Simulation summary

La2AsO2 in Fddd, no. 70 | r2SCAN | calculated energy gap: 0.12 eV
AuV2F3 in I4/mmm | r2SCAN+U | largest local moment: 2.05 Bohr magnetons | saturation magnetic polarisation Js: 0.00 T | absolute spin polarisation at the Fermi level: 0.0 % | energy gain of the FM state over the most stable alternative spin configuration: -34 meV per magnetic atom
K3CrO4 in I-42m, no. 121 | PBE | formation energy per atom: -1.83 eV atom⁻¹
tetragonal perovskite CsPbCl3 in P4/mbm, no. 127 | r2SCAN+rVV10 | formation energy per atom: -1.82 eV atom⁻¹
AgRhP2Se6 in P-31c, no. 163 | r2SCAN+rVV10 (remark: the crystal is unstable) | energy release (−ΔE) on reactive uptake of O2: 6.45 eV per molecule
Pb2Fe3O6Br in P-1, no. 2 | r2SCAN+U | density ρ: 6.02 g/cm³ | formation energy ΔEcp relative to the most competing phases: 91 meV per atom
Eu2IrPt in Amm2, no. 38 | r2SCAN | largest local moment: 6.64 Bohr magnetons | saturation magnetic polarisation Js: 1.60 T | absolute spin polarisation at the Fermi level: 91 % | energy gain of the FM state over the most stable alternative spin configuration: 22 meV per magnetic atom
Cu7TlSn in P4/nmm, no. 129 | r2SCAN | magnetic moment per atom: 0.00 Bohr magnetons per atom
ordered LaI2.25Br0.75 in Pmm2, no. 25 | r2SCAN+rVV10 | formation energy per atom: -1.90 eV atom⁻¹
AgCrF3 in C2/c, no. 15 | r2SCAN+U | formation energy ΔEcp relative to the most competing phases: 376 meV per atom
LiBF4 in I-42m | r2SCAN+rVV10 | formation energy per atom: -3.17 eV atom⁻¹; vs measured: LiBF4 (orthorhombic): formation enthalpy -1876 kJ/mol (298.15 K)
Cs2TlScF6 in I4/m, no. 87 | r2SCAN | magnetic moment per atom: 0.00 Bohr magnetons per atom
Na3YCu2Se4 in P21/m, no. 11 | HSE06 | formation energy per atom: -1.20 eV atom⁻¹
NOI in Pnma | the Wannier-Mott model (on r2SCAN's masses and permittivity) | exciton binding energy in the hydrogenic Wannier model: 0.199 eV | exciton Bohr radius (Wannier-Mott model): 5.5 angstrom
SbAsClF7 in P-1, no. 2 | r2SCAN+D4 | volume per atom: 17.1 Å³ per atom
SmZn5 in F-43m, no. 216 | PBE | density ρ: 7.27 g/cm³ | formation energy ΔEcp relative to the most competing phases: 167 meV per atom | Fermi-level density of states: 0.33 per eV per atom